compound, space group, system, functional, remark, result
BeAcGeH, P3m1, "neutral vacancy on the H sublattice, relative to the pure elements, supercell of 36 atoms", SevenNet-l3i5 (machine-learned potential), -, E_form 0.43 eV
Cr8Rh, I4/mmm, "neutral N interstitial, 27-atom cell, Rh-rich", DFT-r2SCAN, -, E_form -0.18 eV
Mg4Co3IrSn4, I-42m, -, PBEsol+DMFT, -, maximum long-time d-shell magnetic moment in the paramagnetic phase 0.295 μ_B; largest instantaneous d-electron local moment 1.385 μ_B; ratio of the quasiparticle effective mass to the band mass 1.386
potassium iododichloride, R-3m, "neutral antisite I on the Cl sublattice, 28-atom simulation cell", DFT-HSE06, -, theoretical largest spacing between adjacent energy levels near the Fermi level 3.140 eV; theoretical electronic gap between occupied and empty levels 3.140 eV
lutetium(III) fluoride, Pm-3m, "neutral vacancy on the Lu sublattice, 32-atom simulation cell", DD-r²SCANH, doubtful, theoretical largest spacing between adjacent energy levels near the Fermi level 7.713 eV
Rb2ZrCl2I4, C2/m, -, DFT-PBEsol, -, enthalpy of formation -1.60 eV/atom
Ga4Al3P3Sb4, R3m, "Si substituting for P (site 3 of 3), 16.7% Si", GAM, doubtful, cell spin magnetic moment 0.100 μ_B; largest local spin magnetic moment μ_spin 0.012 μ_B
Fe8N, -, "(101)-oriented slab, ~8 Å thick, outermost Fe replaced by Mn", DFT-PBEsol, -, theoretical band-gap energy 0.00 eV